Calculated properties

cubic InPdLi2 (F-43m), monocrystalline with (111) top facet, current flow along [10-1], zero surface specularity; r2SCAN + a Boltzmann size-effect model (remark: not checked against measurements; its bulk resistivity comes from a calculation that missed its lab check); electrical resistivity as a 5 nm thin film at 295 K: 17.2 uOhm cm; electrical resistivity as a 10 nm thin film at 295 K: 12.7 uOhm cm; electrical resistivity as a 20 nm thin film at 295 K: 10.4 uOhm cm
gas-phase reaction Hhfac → CF3CCC(CF3)O + H2O, Hhfac: hexafluoroacetylacetone (enol), hfac: hexafluoroacetylacetonate; optB88-vdW//PBE0-D3(BJ) (remark: the same calculation in ωB97M-V missed its lab check on main-group barriers); one-step enthalpy of activation, 298 K: 340.9 kJ mol⁻¹